Computed values

compound	system	functional	remark	¹⁷O quadrupolar coupling constant C_Q [MHz]
amorphous InGaO_x (In/Ga = 1/5)	O atom (bonded to 1 In and 2 Ga; 3.42 Å from the defect) at interstitial H (charge +1; as a hydroxyl; nearest metals Ga at 2.4 Å, Ga at 2.5 Å, Ga at 2.7 Å, Ga at 2.7 Å and In at 3.5 Å)	LAK on r2SCAN geometries	such values missed their lab check; a learned potential made the glass; includes a lasting rearrangement of the glass	4.62